| Formula | Space group | Functional | Theoretical band gap [eV] |
|---|---|---|---|
| C7H11MnN2O4P | P2_1 | hybrid DFT (HSE06) | 3.25 |
| La2ScTaO7 | Imma | hybrid DFT (HSE06) | 5.07 |
| Sr2Ca2Ga3 | C2/m | DFT (r2SCAN) | 0.00 |
| CsKSb2O4 | C2 | hybrid DFT (HSE06) | 3.36 |
| BiCdNpO6 | P-31c | DFT (r2SCAN) | 0.54 |
| Ba3Sr3Sb4As2 | P-62m | r2SCAN+rVV10 | 0.22 |
| YTi2Ir2 | I4/mmm | DFT (r2SCAN) | 0.00 |
| Sr3MgBr8 | C222 | hybrid DFT (HSE06) | 5.61 |
| Li3ScPu2Te6 | C2/m | r2SCAN+rVV10 | 0.56 |
| Zr6O2N | Pnnm | hybrid DFT (HSE06) | 0.00 |
| Cu3Co3S8 | R-3m | hybrid DFT (HSE06) | 0.00 |
| BaRhAsO6 | P312 | hybrid DFT (HSE06) | 1.73 |
| SrCuScSe3 | Pnma | hybrid DFT (HSE06) | 1.46 |
| Rh3IrPt12 | P4/mmm | hybrid DFT (HSE06) | 0.00 |
| Mg10PtBi4 | I4/m | hybrid DFT (HSE06) | 0.61 |
| ordered SnTe0.5S0.5 | Pmc2_1 | hybrid DFT (HSE06) | 0.43 |